Zr (hcp) bicrystal with a (22-45) symmetric tilt boundary, rotation axis [1-100]
functional: RPBE
remark: not checked against measurements; the work of separation may be too high; may not be converged; may depend on the cell's size; the boundary is a wide layer
work of separation: 2.69 J m-2

bcc Mo(110)/H/bcc Mo(110) junction with 7.1 H atoms per nm², listed from the bottom up, close-packed rows parallel
functional: RPBE
remark: the same calculation in r2SCAN missed its lab check; an idealized interface
work of separation at the weakest cut: 3.84 J m-2